DFT results

When orthorhombic CoNi$_{4}$Y (Cmmm) is calculated with PBEsol, the volume is 13.1 Å³/atom.

We ran PBE on tetragonal Ba$_{3}$O$_{5}$Ti (I4/mcm) (under 8 GPa) and found that its volume is 16.7 Å³/atom.